Calculations on ScInN2 (space group C2/m) (+1.2% uniaxial strain along [001]) with PBEsol on HSE06 bands with spin–orbit coupling yield an isotropic average of the electron mobility at T = 300 K of 313.9 cm² V⁻¹ s⁻¹, a μ$_e$ along the stress axis at 300 K of 256.7 cm² V⁻¹ s⁻¹, a mean transverse electron mobility (⊥ to the loading axis, 300 K) of 342.5 cm² V⁻¹ s⁻¹, an isotropically averaged hole mobility (T = 300 K) of 71.62 cm² V⁻¹ s⁻¹, a μ$_p$ (∥ stress, 300 K) of 68.56 cm² V⁻¹ s⁻¹ and a 300 K mobility of holes averaged over directions perpendicular to the stress of 73.16 cm² V⁻¹ s⁻¹.

Calculations on cubic Nb$_3$Ru (space group Fm-3m) (at p = 15 GPa) with HISS yield an atomic volume of 15.4 Å3/atom.

With SevenNet-l3i5 (machine-learned potential), we obtain for trigonal BeZn$_2$Te$_3$ (space group P3m1) an enthalpy of formation of -0.43 eV/atom.

Calculations on rhombohedral Ca$_2$CN$_2$O (space group R-3m) with PBEsol yield an incompressibility of 91 GPa.

With HSE06, we obtain for orthorhombic ReNiB$_2$ (space group Amm2) an enthalpy of formation of -0.23 eV/atom.

Calculations on SrMg2N2 (space group P-3m1) with PBEsol yield a mean phonon thermal conductivity κ$_{ph}$ at a temperature of 300 K of 10.28 W/m-K, a κ$_L$ (⊥ c, 300 K) of 11.62 W/m-K, a c-axis κ$_{lat}$ at 300 K of 7.616 W/m-K and a κ$_l$,avg (300 K, no isotope scattering) of 10.44 W/m-K.

Calculations on tetragonal YNbSe$_4$ (space group I4$_1$/a) with PBEsol yield an atomic volume of 25.4 Å3/atom.

With PBEsol, we obtain for cubic MgYIr$_4$ (space group F-43m) a lowest optical phonon frequency at Γ (imaginary shown as negative) of 41.79 cm-1.